First-principles data

SrEu2SbI3 [P4/mmm] was studied in r2SCAN+rVV10, where its mean Bader charge on strontium atoms equals 1.47 e, its mean Bader charge on europium atoms equals 1.40 e, its mean Bader charge on antimony atoms equals -1.88 e and its mean Bader charge on iodine atoms equals -0.80 e.
the cobalt silicide Co3Si [#225] was studied in r2SCAN, where its mean Bader charge on cobalt atoms equals -0.08 e and its mean Bader charge on silicon atoms equals 0.23 e.
ScCo6Sn6 [P6/mmm] was studied in r2SCAN, where its mean Bader charge on scandium atoms equals 1.46 e, its mean Bader charge on cobalt atoms equals -0.21 e and its mean Bader charge on tin atoms equals -0.03 e.
Within r2SCAN, the strontium ytterbium rhenium oxide Sr2YbReO6 [#225] is found to have a mean Bader charge on strontium atoms of 1.65 e, a mean Bader charge on ytterbium atoms of 1.97 e, a mean Bader charge on rhenium atoms of 2.67 e and a mean Bader charge on oxygen atoms of -1.32 e.
the copper magnesium zinc fluoride CuMgZnF6 [#102] was studied in r2SCAN+U, where its mean Bader charge on copper atoms equals 1.48 e, its mean Bader charge on magnesium atoms equals 1.80 e, its mean Bader charge on zinc atoms equals 1.53 e and its mean Bader charge on fluorine atoms equals -0.80 e.
Within r2SCAN, CsSc5S8 [C2/m] is found to have a mean Bader charge on cesium atoms of 0.85 e, a mean Bader charge on scandium atoms of 1.87 e and a mean Bader charge on sulfur atoms of -1.28 e.
Within r2SCAN+rVV10, the potassium thallium cadmium chloride KTlCdCl6 [#149] is found to have a mean Bader charge on potassium atoms of 0.87 e, a mean Bader charge on thallium atoms of 1.41 e, a mean Bader charge on cadmium atoms of 1.23 e and a mean Bader charge on chlorine atoms of -0.59 e.
C14H22I2N2O4PtS2 [P-1] was studied in r2SCAN+rVV10, where its mean Bader charge on iodine atoms equals -0.33 e.
Mn2AtCl3 [#164] was studied in r2SCAN+U+rVV10, where its mean Bader charge on manganese atoms equals 1.37 e, its mean Bader charge on astatine atoms equals -0.49 e and its mean Bader charge on chlorine atoms equals -0.75 e.
the V-Mn-Rh compound V4MnRh5 [#123] was studied in r2SCAN, where its mean Bader charge on vanadium atoms equals 1.11 e, its mean Bader charge on manganese atoms equals 0.70 e and its mean Bader charge on rhodium atoms equals -1.03 e.
BiRbSeS [#160] was studied in r2SCAN+rVV10, where its mean Bader charge on rubidium atoms equals 0.79 e, its mean Bader charge on bismuth atoms equals 1.29 e, its mean Bader charge on selenium atoms equals -0.98 e and its mean Bader charge on sulfur atoms equals -1.09 e.
the tantalum vanadium silicide Ta2V3Si [#166] was studied in r2SCAN, where its mean Bader charge on tantalum atoms equals 0.36 e, its mean Bader charge on vanadium atoms equals 0.22 e and its mean Bader charge on silicon atoms equals -1.38 e.
Bi2CoO6 [P42/mnm] was studied in r2SCAN+U, where its mean Bader charge on bismuth atoms equals 2.60 e, its mean Bader charge on cobalt atoms equals 1.52 e and its mean Bader charge on oxygen atoms equals -1.12 e.
Hf2RuPt [Cmcm] was studied in r2SCAN, where its mean Bader charge on hafnium atoms equals 1.73 e, its mean Bader charge on ruthenium atoms equals -1.40 e and its mean Bader charge on platinum atoms equals -2.07 e.
Within r2SCAN, the calcium silver phosphide CaAg2P2 [#139] is found to have a mean Bader charge on calcium atoms of 1.47 e, a mean Bader charge on silver atoms of 0.05 e and a mean Bader charge on phosphorus atoms of -0.78 e.
Within r2SCAN, the Co-Ni-Pd compound CoNiPd14 [#38] is found to have a mean Bader charge on cobalt atoms of 0.57 e, a mean Bader charge on nickel atoms of 0.39 e and a mean Bader charge on palladium atoms of -0.07 e.
Within r2SCAN, the Ta-Rh-Pd compound Ta6Rh5Pd [#71] is found to have a mean Bader charge on tantalum atoms of 1.05 e, a mean Bader charge on rhodium atoms of -1.06 e and a mean Bader charge on palladium atoms of -0.98 e.
Within r2SCAN+rVV10, La3GeS6 [#36] is found to have a mean Bader charge on lanthanum atoms of 1.93 e, a mean Bader charge on germanium atoms of 1.09 e and a mean Bader charge on sulfur atoms of -1.15 e.
Within r2SCAN, the Sr-La-Mg compound Sr3LaMg8 [#160] is found to have a mean Bader charge on strontium atoms of 1.17 e, a mean Bader charge on lanthanum atoms of 0.80 e and a mean Bader charge on magnesium atoms of -0.54 e.
Within r2SCAN, the V-Co-Ru-Ir compound VCoRuIr [#47] is found to have a mean Bader charge on vanadium atoms of 1.26 e, a mean Bader charge on cobalt atoms of 0.05 e, a mean Bader charge on ruthenium atoms of -0.34 e and a mean Bader charge on iridium atoms of -0.97 e.
Within r2SCAN+rVV10, the technetium iodide TcI4 [#13] is found to have a mean Bader charge on technetium atoms of 0.96 e and a mean Bader charge on iodine atoms of -0.24 e.
the uranium chromium carbide UCr4C4 [#87] was studied in r2SCAN, where its mean Bader charge on uranium atoms equals 1.80 e, its mean Bader charge on chromium atoms equals 1.14 e and its mean Bader charge on carbon atoms equals -1.59 e.
the V-Mo-Al compound V2Mo2Al [#12] was studied in r2SCAN, where its mean Bader charge on vanadium atoms equals 0.51 e, its mean Bader charge on molybdenum atoms equals -0.80 e and its mean Bader charge on aluminum atoms equals 0.59 e.
Sr2Pt3InAl4 [P-4m2] was studied in r2SCAN, where its mean Bader charge on strontium atoms equals 1.39 e, its mean Bader charge on platinum atoms equals -2.77 e, its mean Bader charge on indium atoms equals -0.66 e and its mean Bader charge on aluminum atoms equals 1.55 e.
Within r2SCAN, the rhodium indium telluride Rh2InTe [#14] is found to have a mean Bader charge on rhodium atoms of -0.44 e, a mean Bader charge on indium atoms of 0.63 e and a mean Bader charge on tellurium atoms of 0.25 e.
Ni6Cu2Ga [P42/mnm] was studied in r2SCAN, where its mean Bader charge on nickel atoms equals -0.07 e, its mean Bader charge on copper atoms equals 0.00 e and its mean Bader charge on gallium atoms equals 0.42 e.
Within r2SCAN, Hf3O3N2 [#8] is found to have a mean Bader charge on hafnium atoms of 2.58 e, a mean Bader charge on oxygen atoms of -1.39 e and a mean Bader charge on nitrogen atoms of -1.78 e.
InNb4S8 [P63/mmc] was studied in r2SCAN, where its mean Bader charge on indium atoms equals 1.42 e, its mean Bader charge on niobium atoms equals 1.59 e and its mean Bader charge on sulfur atoms equals -0.97 e.
the W-Pt-Zn compound WPt3Zn2 [#123] was studied in r2SCAN, where its mean Bader charge on tungsten atoms equals 0.99 e, its mean Bader charge on platinum atoms equals -0.73 e and its mean Bader charge on zinc atoms equals 0.61 e.
Within r2SCAN, the Mn-Ni-Pt compound MnNiPt3 [#63] is found to have a mean Bader charge on manganese atoms of 1.05 e, a mean Bader charge on nickel atoms of 0.36 e and a mean Bader charge on platinum atoms of -0.47 e.
the nickel rhodium germanide Ni5RhGe2 [#55] was studied in r2SCAN, where its mean Bader charge on nickel atoms equals -0.02 e, its mean Bader charge on rhodium atoms equals -0.46 e and its mean Bader charge on germanium atoms equals 0.29 e.
Zn2SiSe4 [#121] was studied in r2SCAN, where its mean Bader charge on zinc atoms equals 0.83 e, its mean Bader charge on silicon atoms equals 2.22 e and its mean Bader charge on selenium atoms equals -0.97 e.